{"compound": "CsCl-type CaHg", "space_group": "Pm-3m", "method": "GGA-PBEsol", "directionally averaged bare plasma frequency [eV]": 6.410, "ρ0λ averaged over transport directions [10⁻¹⁶ Ω m²]": 10.54}
{"compound": "cubic Cs3AlF6", "system": "+1% uniaxial strain along [110], other dimensions held", "method": "PET-MAD-S 1.6 (machine-learned potential)", "energy relative to the unstrained structure [meV/atom]": 0.320, "σ (uniaxial, tension positive) [GPa]": 0.520}
{"compound": "trigonal MgCd2SnO4", "space_group": "P3m1", "method": "GGA-PBEsol", "density of states within about 0.2 eV of the Fermi energy [states/eV per atom]": 0.094}
{"compound": "Co2PtNi", "space_group": "Pmmm", "method": "vdW-DF-cx", "density of states within about 0.2 eV of the Fermi energy [states/eV per atom]": 1.148, "average Fermi velocity [10⁵ m/s]": 2.780, "electron spin polarization in an energy window around EF [%]": -71.47, "highest spin magnetic moment among all atomic sites [Bohr magnetons]": 1.728}
{"compound": "zincblende AlAs", "experiment": "band gap = 2.16 eV (cubic, indirect)", "method": "GGA-PBE", "calculated band gap Eg [eV]": 1.46}
{"compound": "tetragonal ordered Sr0.5Ba0.5HfO3", "space_group": "P4/mmm", "system": "on the lattice of SrPbHf2O6", "method": "SevenNet-l3i5 (machine-learned potential)", "elastic stiffness c44 [GPa]": 83.51, "polycrystalline Poisson's ratio ν (Hill average)": 0.256, "speed of sound (longitudinal, polycrystalline) [km/s]": 6.227, "transverse sound velocity vt of the polycrystalline aggregate [km/s]": 3.567, "Debye temperature ΘD from the average sound velocity [K]": 486.3}
{"compound": "orthorhombic PbZrO3", "space_group": "Amm2", "system": "at 6 GPa", "method": "PET-OMat-S (machine-learned potential)", "remark": "without LO-TO splitting", "maximum zone-center phonon frequency (no LO-TO splitting) [cm⁻¹]": 578}
{"compound": "tetragonal NbP", "space_group": "I4_1md", "method": "GGA-PBEsol", "remark": "doubtful: the k-mesh, or the interpolation on it, may be too coarse", "Debye temperature ΘD from the average sound velocity [K]": 472.9}
{"compound": "rhombohedral YInAlGaO6", "space_group": "R3", "system": "+0.5% biaxial strain in the (0001) plane", "method": "r²SCAN", "V/N [Å3/atom]": 10.7}
{"compound": "triclinic AgBiV4O12", "space_group": "P-1", "method": "GGA-PBE", "unit-cell edge length a [Å]": 5.670, "cell length b [Å]": 7.287, "c-axis lattice parameter [Å]": 7.311, "ρ [g/cm³]": 4.196, "mean nearest-neighbor separation [Å]": 1.792, "smallest first-neighbour distance of vanadium [Å]": 1.629}
{"compound": "BiSbSeTe2", "system": "2D sheet, +4.5% uniaxial strain in its plane, at right angles to a shortest lattice vector", "method": "PW91", "ionization potential [eV]": 5.08}
{"compound": "monoclinic TaVO5", "space_group": "P2/m", "system": "+3% biaxial strain in the (001) plane, other dimensions held", "method": "HSEsol", "calculated minimum direct band gap [eV]": 2.506}